DFT results

formula; space group; theory; result
NaB6; Pm-3m; PBEsol; "logarithmic mean energy of the phonons that couple 68.5 meV; product of λ and the phonons' mean square energy 1607 meV²"
PtThSe; P4/nmm; PBEsol; "logarithmic mean energy of the phonons that couple 10.5 meV; product of λ and the phonons' mean square energy 43 meV²"
PtSeTe; P3m1; PBEsol; "logarithmic mean energy of the phonons that couple 13.5 meV; product of λ and the phonons' mean square energy 74 meV²"
Nb6PbSb; Pm-3; PBEsol; "logarithmic mean energy of the phonons that couple 17.3 meV; London penetration depth without defects 89 nm; coherence length without defects 13 nm; spread of the superconducting gap over the Fermi surface 32 %; product of λ and the phonons' mean square energy 381 meV²"
Ac2PBr; R-3m; PBEsol; "logarithmic mean energy of the phonons that couple 8.9 meV; product of λ and the phonons' mean square energy 40 meV²"
AlNbPt2; P63/mmc; PBEsol; "logarithmic mean energy of the phonons that couple 14.7 meV; London penetration depth without defects 118 nm; coherence length without defects 126 nm; spread of the superconducting gap over the Fermi surface 56 %; product of λ and the phonons' mean square energy 161 meV²"
LaBe2Si2; I4/mmm; PBEsol; "logarithmic mean energy of the phonons that couple 22.8 meV; London penetration depth without defects 49 nm; coherence length without defects 148 nm; spread of the superconducting gap over the Fermi surface 39 %; product of λ and the phonons' mean square energy 600 meV²"
PbSe3Tl2; I4/mmm; PBEsol; "logarithmic mean energy of the phonons that couple 7.1 meV; London penetration depth without defects 59 nm; coherence length without defects 134 nm; spread of the superconducting gap over the Fermi surface 81 %; product of λ and the phonons' mean square energy 68 meV²"
Ti2NbH2; I4/mmm; PBEsol; "logarithmic mean energy of the phonons that couple 19.8 meV; London penetration depth without defects 47 nm; coherence length without defects 25 nm; spread of the superconducting gap over the Fermi surface 26 %; product of λ and the phonons' mean square energy 1328 meV²"
BSc3Tl; Pm-3m; PBEsol; "logarithmic mean energy of the phonons that couple 18.9 meV; London penetration depth without defects 97 nm; coherence length without defects 32 nm; spread of the superconducting gap over the Fermi surface 44 %; product of λ and the phonons' mean square energy 628 meV²"
Ac2Cu; P-3m1; PBEsol; "logarithmic mean energy of the phonons that couple 5.7 meV; London penetration depth without defects 90 nm; coherence length without defects 63 nm; spread of the superconducting gap over the Fermi surface 43 %; product of λ and the phonons' mean square energy 44 meV²"
rocksalt SeY; -; PBEsol; "logarithmic mean energy of the phonons that couple 11.2 meV; London penetration depth without defects 40 nm; coherence length without defects 171 nm; spread of the superconducting gap over the Fermi surface 69 %; product of λ and the phonons' mean square energy 133 meV²"
Ti2NbGa; Cmcm; PBEsol; "logarithmic mean energy of the phonons that couple 20.3 meV; London penetration depth without defects 76 nm; coherence length without defects 265 nm; spread of the superconducting gap over the Fermi surface 43 %; product of λ and the phonons' mean square energy 238 meV²"
AsZr; Fm-3m; PBEsol; "logarithmic mean energy of the phonons that couple 13.2 meV; London penetration depth without defects 43 nm; coherence length without defects 104 nm; spread of the superconducting gap over the Fermi surface 71 %; product of λ and the phonons' mean square energy 192 meV²"
BeLaSi3Th; Imm2; PBEsol; "logarithmic mean energy of the phonons that couple 23.1 meV; product of λ and the phonons' mean square energy 254 meV²"
Au2Pb3Tl; P-4m2; PBEsol; "logarithmic mean energy of the phonons that couple 5.0 meV; London penetration depth without defects 39 nm; coherence length without defects 314 nm; spread of the superconducting gap over the Fermi surface 9 %; product of λ and the phonons' mean square energy 35 meV²"
S2Se2TaW; P-6m2; PBEsol; "logarithmic mean energy of the phonons that couple 13.6 meV; London penetration depth without defects 119 nm; coherence length without defects 25 nm; spread of the superconducting gap over the Fermi surface 148 %; product of λ and the phonons' mean square energy 327 meV²"
LiLuHg6; P-6m2; PBEsol; "logarithmic mean energy of the phonons that couple 6.0 meV; London penetration depth without defects 47 nm; coherence length without defects 581 nm; spread of the superconducting gap over the Fermi surface 42 %; product of λ and the phonons' mean square energy 44 meV²"
ReZn; P-6m2; PBEsol; "logarithmic mean energy of the phonons that couple 15.5 meV; London penetration depth without defects 56 nm; coherence length without defects 96 nm; spread of the superconducting gap over the Fermi surface 75 %; product of λ and the phonons' mean square energy 190 meV²"
BiGaPd5; P4/mmm; PBEsol; "logarithmic mean energy of the phonons that couple 10.8 meV; product of λ and the phonons' mean square energy 26 meV²"
Ga2Mg; P63/mmc; PBEsol; "logarithmic mean energy of the phonons that couple 7.5 meV; London penetration depth without defects 42 nm; coherence length without defects 910 nm; spread of the superconducting gap over the Fermi surface 53 %; product of λ and the phonons' mean square energy 110 meV²"
TlIn2Bi2; P-3m1; PBEsol; "logarithmic mean energy of the phonons that couple 3.7 meV; London penetration depth without defects 61 nm; coherence length without defects 488 nm; spread of the superconducting gap over the Fermi surface 33 %; product of λ and the phonons' mean square energy 29 meV²"
PtPb2; Pa-3; PBEsol; "logarithmic mean energy of the phonons that couple 4.5 meV; London penetration depth without defects 59 nm; coherence length without defects 146 nm; spread of the superconducting gap over the Fermi surface 22 %; product of λ and the phonons' mean square energy 44 meV²"
Ga3Li; Pm-3m; PBEsol; "logarithmic mean energy of the phonons that couple 12.8 meV; London penetration depth without defects 25 nm; coherence length without defects 337 nm; spread of the superconducting gap over the Fermi surface 20 %; product of λ and the phonons' mean square energy 181 meV²"
L10 HgZr; P4/mmm; PBEsol; "logarithmic mean energy of the phonons that couple 11.5 meV; London penetration depth without defects 42 nm; coherence length without defects 693 nm; product of λ and the phonons' mean square energy 98 meV²; depairing current density without defects 8 MA/cm²"
AcSn2Tc4; Cmmm; PBEsol; "logarithmic mean energy of the phonons that couple 16.2 meV; product of λ and the phonons' mean square energy 140 meV²"
Ir4SrY; F-43m; PBEsol; "logarithmic mean energy of the phonons that couple 9.7 meV; London penetration depth without defects 92 nm; coherence length without defects 10 nm; spread of the superconducting gap over the Fermi surface 24 %; product of λ and the phonons' mean square energy 168 meV²"
ScSeTeY; R3m; PBEsol; "logarithmic mean energy of the phonons that couple 13.3 meV; London penetration depth without defects 74 nm; coherence length without defects 3522 nm; product of λ and the phonons' mean square energy 97 meV²"
Lu2PdPt; Fm-3m; PBEsol; "logarithmic mean energy of the phonons that couple 8.3 meV; product of λ and the phonons' mean square energy 30 meV²"
AcCaRh4; F-43m; PBEsol; "logarithmic mean energy of the phonons that couple 13.1 meV; London penetration depth without defects 59 nm; coherence length without defects 426 nm; product of λ and the phonons' mean square energy 102 meV²"
AcGa2Tc4; Cmmm; PBEsol; "logarithmic mean energy of the phonons that couple 16.7 meV; London penetration depth without defects 67 nm; coherence length without defects 54 nm; spread of the superconducting gap over the Fermi surface 64 %; product of λ and the phonons' mean square energy 294 meV²"
NbRu2Be; Fm-3m; PBEsol; "logarithmic mean energy of the phonons that couple 20.5 meV; London penetration depth without defects 45 nm; coherence length without defects 1583 nm; product of λ and the phonons' mean square energy 224 meV²"